crystal  space group  case  functional  mean surface energy γ [J m-2]  tensile surface stress averaged over both faces and all in-plane directions [N/m]
SrPdSi  P213  (111) surface, ending in Sr over Pd and, on the other side, ending in Si over 3 Pd  r²SCAN  1.17  0.6